Simulation summary

CrPtYO₅ (#55) by r2SCAN+U => energy of formation -2.26 eV/atom
PtHf₄Si₅ (#12) by r2SCAN => energy of formation -0.81 eV/atom
MoCoF₇ (#65) by r2SCAN+U+rVV10 => energy of formation -2.37 eV/atom
CrH₃ (#167) by r2SCAN+rVV10 => energy of formation 0.09 eV/atom
MgAg₂O₂ (#39) by r2SCAN => energy of formation -1.25 eV/atom
Ga₂NiLuS₅ (#7) by r2SCAN+rVV10 => energy of formation -1.11 eV/atom
palmierite-type V₂Sr₃O₈ by r2SCAN => energy of formation -3.12 eV/atom
CsScGeI6 (F-43m) by r2SCAN+rVV10 => energy of formation -1.02 eV/atom
InLu₃C (#221) by PBEsol => energy of formation -0.59 eV/atom
CoSr₂Se₄ (#14) by r2SCAN => energy of formation -1.44 eV/atom
CuHgPCl (C2/m) by r2SCAN+rVV10 => energy of formation -0.17 eV/atom
LaAl2 (P42/mmc) by r2SCAN => energy of formation -0.51 eV/atom; vs experiment: LaAl2 (Fd-3m): formation enthalpy = -150.7 kJ/mol
CaAs₂Se₄ (#14) by r2SCAN => energy of formation -0.73 eV/atom
NbGe₃ (#64), without spin polarization by r2SCAN => energy of formation 0.06 eV/atom
VO₂(B) by r2SCAN => energy of formation -2.64 eV/atom; vs experiment: VO2 (alpha, P21/c): formation enthalpy = -2.4653 eV/atom (298 K)
TiGaO₃ (#5) by r2SCAN+U => energy of formation -2.62 eV/atom